Calculations on the (010) facet of monoclinic AgIn2Te3I (#8) (6.7 Å film) with AM05 yield an electron affinity (EA) of 4.10 eV.

With HSE06 hybrid DFT, we obtain for the (010) facet of monoclinic Pb6Se5Te (#12) (19.6 Å film) an electron affinity (EA) of 3.97 eV.

With DFT (PBEsol), we obtain for the (010) facet of monoclinic Mg2CdO3 (#9) (5.0 Å film) an electron affinity (EA) of 3.55 eV.

Calculations on the (110) facet of tetragonal BaSrTe2 (#123) (17.0 Å film) with DFT-LDA yield an electron affinity (EA) of 2.97 eV.

Calculations on the (100) facet of tetragonal Fr2MoOCl5 (#107) (3.6 Å film) with DFT (PBEsol) yield an electron affinity (EA) of 4.29 eV.

With HISS, we obtain for the (11-20) facet of rhombohedral AgCuF6 (#148) (5.2 Å film) an electron affinity (EA) of 8.74 eV.

Calculations on the (110) facet of beta-thulium disilicate (5.3 Å film) with DFT (PBEsol) (remark: not the ground state) yield an electron affinity (EA) of 5.81 eV.

With optPBE-vdW, we obtain for the (010) facet of monoclinic PbCuF4 (#12) (11.5 Å film) an electron affinity (EA) of 7.21 eV.

Calculations on the (11-20) facet of trigonal MgHgZn2Te4 (#156) (6.6 Å film) with DFT (PBEsol) yield an electron affinity (EA) of 3.58 eV.

Calculations on the (100) facet of orthorhombic InMnF3 (#40) (8.1 Å film) with HSE06 hybrid DFT (remark: not the ground state) yield an electron affinity (EA) of 2.52 eV.

With HISS+SOC, we obtain for the (100) facet of monoclinic KAuCl2 (#12) (8.1 Å film) an electron affinity (EA) of 2.05 eV.

With r2SCAN meta-GGA, we obtain for the (11-20) surface of BaSrZn2Sn2 (P-3m1) (4.6 Å film) an electron affinity (EA) of 2.74 eV.

Calculations on the (010) facet of monoclinic zirconium titanate (#13) (15.4 Å film) with LAK yield an electron affinity (EA) of 4.69 eV.

Calculations on the (11-20) facet of trigonal BaMnWO6 (#149) (10.2 Å film) with r2SCAN meta-GGA yield an electron affinity (EA) of 4.55 eV.

With DFT (PBEsol), we obtain for a two-dimensional (2D) nanosheet of In2Ga2S3Se (remark: doubtful) an electron affinity (EA) of 4.33 eV.

With HSE06 hybrid DFT, we obtain for the (0001) facet of hexagonal Ba3CrN3 (#176) (10.8 Å film) (remark: doubtful: this k-mesh is coarse for a metal) an electron affinity (EA) of 1.75 eV.